Calculated properties

monoclinic barium gadolinium iron oxide BaGdFe₄O₇ (P2₁, no. 4) by r2SCAN+U => volume per atom 14.3 Å³ per atom
Mg3MoO6 (R3) by Boltzmann equation in r2SCAN => coherence fraction κC/(κP + κC) at 600 K from r2SCAN BTE calculations 23.52 %, max-to-min anisotropy ratio of the phonon thermal conductivity at 600 K from r²SCAN BTE calculations 1.13, r2SCAN BTE phonon thermal conductivity κph in the direction of poorest heat conduction at 600 K 3.15 W m⁻¹ K⁻¹, mean relative phonon linewidth at 600 K (BTE, r2SCAN) 4.67 %, Tr(κL)/3 (r2SCAN, T = 600 K) 3.43 W m⁻¹ K⁻¹
NaErTi2O6 (Pmn21) by r2SCANh (remark: without LO-TO splitting) => ω_max(Γ) 823 cm^-1
calcite-type BLuO₃ by HSE06 hybrid DFT => calculated smallest valence-to-conduction band separation at the same k-point 7.28 eV, mass per unit volume 6.83 g/cc, E_hull (compound itself excluded from the hull) 18 meV atom⁻¹ [experiment: BLuO3 (phase not stated): density = 6.9 g/cm³]
LaMoO3 (Pnma), temperature: 300 by r2SCAN+U (remark: without scattering by spins) => lattice thermal conductivity along the most conductive direction at 300 K (BTE, r2SCAN+U) 5.34 W m⁻¹ K⁻¹, average lattice thermal conductivity of the isotopically pure crystal at 300 K (BTE, r2SCAN+U) 5.26 W m⁻¹ K⁻¹, BTE-calculated LTC along the a axis at 300 K using r2SCAN+U 5.28 W m⁻¹ K⁻¹, lattice thermal conductivity along the b axis at 300 K (BTE, r2SCAN+U) 5.01 W m⁻¹ K⁻¹, phonon thermal conductivity in the c direction at 300 K from the BTE with r2SCAN+U force constants 5.34 W m⁻¹ K⁻¹
tetragonal Zr₂Zn intermetallic (I4/mmm, no. 139) by r2SCAN meta-GGA => ΔHf -0.20 eV atom⁻¹
tetragonal magnesium zinc telluride MgZnTe₂ (P4̄m2, no. 115) by r2SCAN meta-GGA => magnetization M 0.00 μ_B/atom
tetragonal As₄Dy₅S (I4/m, no. 87) by r2SCAN meta-GGA => modulus of elasticity in shear 61 GPa, tensile modulus 149 GPa
orthorhombic barium protactinium oxide Ba₂PaO₄ (Pbam, no. 55) by r2SCAN meta-GGA => volume per atom 18.6 Å³ per atom
defect chalcopyrite Al₂HgS₄, (101) slab by r2SCAN+rVV10 (remark: may be polar) => E_surf 0.65 J m-2
tetragonal Cd₂S₄Si (I4̄, no. 82), temperature: 600, bands: hse06, carriers: holes, doping: 19 by AMSET without the carriers' screening of phonons (r2SCAN's bands fitted to HSE06's, with spin-orbit coupling) => S (AMSET, p = 10¹⁹ cm⁻³, T = 600 K) 460 μV K⁻¹, maximum p-type power factor at 600 K from AMSET 4.3 μW/(cm K²), maximum p-type power factor along the best axis at 600 K from AMSET 6.1 μW/(cm K²), ratio of the maximum p-type power factor along the best axis to the worst-axis power factor at the same carrier concentration (AMSET, 600 K) 7.2, peak p-type ZT at 600 K with an assumed lattice thermal conductivity 0.23
SrIrIn4 (Pmma) by r2SCAN meta-GGA => bulk elastic modulus 66 GPa